Sc3Zr3Si2P4S24Cl (P1), scheme: MBD-FI, parts: chains by HSE06 without dispersion (on r2SCAN+rVV10's structures) => HSE06 chain binding energy without vdW correction -46 meV/Å